Simulation summary

According to self-consistent phonons (a learned potential corrected by r2SCAN, on DFT's structure as the potential relaxed it when warm), wurtsalt ZnZrN2 [P3m1] (temperature: 300) has a lowest static phonon frequency in the supercell at room temperature (SCPH, r2SCAN-corrected potential) of 57 1/cm, a static-limit frequency of the lowest-lying mode that doubles the unit cell, from SCPH at room temperature with a machine-learned potential corrected to the r2SCAN level of 57 1/cm, a lowest static optical phonon frequency at Γ (SCPH, r²SCAN-corrected potential, 300 K) of 97 1/cm, a static frequency of the softest zone-centre optic mode, when that mode is polar, from SCPH at room temperature using an r²SCAN-corrected interatomic potential of 97 1/cm, an anharmonicity measure σ including zero-point motion at room temperature from SCPH with an r2SCAN-corrected potential of 0.23 and a volume at room temperature from SCPH with an r2SCAN-corrected machine-learned potential of 12.40 Å³/atom.